H at an interstitial site in amorphous In-Ga-Zn oxide (In:Ga:Zn = 3:1:1 at. ratio), 168-atom sample no. 2, Fermi level at the conduction band minimum, against ½H2 by r2SCAN (remark: a learned potential made the glass; not checked against measurements) → formation energy at the most stable site (charge +1) -1.49 eV, formation energy at the most stable site (charge -1, counting only the hydride at -1) 1.11 eV
an O vacancy in amorphous In-Ga-Zn oxide (In:Ga:Zn = 2:1:2), 161-atom sample no. 3, Fermi level at the conduction band minimum, against ½O2 by r2SCAN (remark: a learned potential made the glass; not checked against measurements) → formation energy at the most stable site (charge +2) 1.81 eV, formation energy at the most stable site (charge 0) 2.57 eV
O-vacancy defect in low-density a-InGaZnO₄ (4.75 g cm⁻³), mean over samples, Fermi level at the conduction band minimum, against ½O2 by r2SCAN (remark: a learned potential made the glass; not checked against measurements) → formation energy at the most stable site (charge +2) 2.56 eV, formation energy at the most stable site (charge 0) 2.59 eV
missing oxygen atom in the amorphous Ga₂O₃ network, 180-atom sample no. 2, Fermi level at the conduction band minimum, against ½O2 by r2SCAN (remark: a learned potential made the glass; not checked against measurements) → formation energy at the most stable site (charge +2) 2.96 eV, formation energy at the most stable site (charge 0) 2.95 eV